First-principles data

According to LAK, monoclinic NbO₇Sc₂V (space group Cm) (remark: doubtful: it includes the strain energy of another functional's geometry) has an energy relative to the composition-weighted average of Sc₂V₂O₇ and Sc₂Nb₂O₇ in their C2/m forms of -65.33 meV/atom.